{"formula": "Pt3Cu6Ge", "sg": "Cmmm", "case": "(151) surface", "xc": "DFT (r2SCAN)", "remark": "on (151), next to Cu and Pt", "energy of H2's fragments side by side in r2SCAN [eV]": -1.04}